Computed values

Task: estimate the a photodiode's simulation (drift-diffusion, with HSE06's gap and AMSET on r2SCAN's bands) result for K2NaCl3 (P-3m1, No. 164).
Answer: quantum efficiency η at λ = 213 nm 0.00 %